Formula	Space group	System	Functional	Remark	Result
α-Al2O3	R-3c	Au_Al center, relaxed off-site Au configuration, -2 charge state	DFT (PBEsol)	-	gold–oxygen separation (3 closest O atoms neighbouring Au or its initial position) 2.07 Å; Au–O stretching force constant for the 3 nearest O atoms among the neighbors of Au and of its initial site 11.0 eV/Å²; gold–oxygen separation for the 4th to 6th nearest O atoms in the combined coordination environment of Au and its original site 2.67 Å; Au–O stretching force constant for the 4th to 6th nearest O among the neighbors of Au and of its initial site 2.1 eV/Å²
GaInZnO4	R3m	Au_In center, ordered host, defect in charge state +2	hybrid DFT (HSE06)	its small supercell probably lowers the symmetry	shortest Au–O distance around Au (×6) 2.02 Å; Au–O bond-stretching force constant (6 nearest O neighbours) 12.3 eV/Å²